DFT results

Within r²SCAN, La5Zn (P4/mmm) is found to have a magnetic moment of 0.00 μB/atom.

Within r2SCAN+U, RbPb2PuCl8 (P-1) is found to have a magnetic moment of 0.42 μB/atom.

Within r2SCAN+rVV10, Ba4AuZn (P4/mmm) is found to have a magnetic moment of 0.10 μB/atom.

Sr2LuUO6 (Fm-3m) was studied in r2SCAN+U, where its magnetic moment equals 0.00 μB/atom.

Within r²SCAN, dipotassium barium hexanitrocuprate(II) (K2BaCu(NO2)6) (Fmmm) is found to have a magnetic moment of 0.05 μB/atom.

Ra3Mn2IrO9 (R-3m) was studied in r2SCAN+U, where its magnetic moment equals 0.33 μB/atom.

Within r2SCAN+U, PbNiIn2O6 (R3) is found to have a magnetic moment of 0.00 μB/atom.

TiSnNbO6 (P-31c) was studied in r2SCAN+U, where its magnetic moment equals 0.00 μB/atom.

Within r2SCAN+U, Li2FeWO6 (P1) is found to have a magnetic moment of 0.00 μB/atom.

Cr2CoIr9 (P4/mmm) was studied in r²SCAN, where its magnetic moment equals 0.02 μB/atom.

K2UI4Br2 (C2/m) was studied in r2SCAN+U, where its magnetic moment equals 0.00 μB/atom.

Within r²SCAN, La3Ni2Pt7 (R-3m) is found to have a magnetic moment of 0.11 μB/atom.